{"formula": "MoO₄Zr", "sg": "I4₁/amd", "case": "(110) surface, 3.5 Å film", "xc": "TM", "remark": "doubtful: it includes the strain energy of another functional's geometry", "surface energy [J/m²]": 1.24}